K2Pd2PtTe4 [C2/m] by sX-LDA (remark: doubtful: it includes the strain energy of another functional's geometry) -> formation energy referenced to the Fmmm phases of K2Pt3Te4 and K2Pd3Te4 -0.350 meV per atom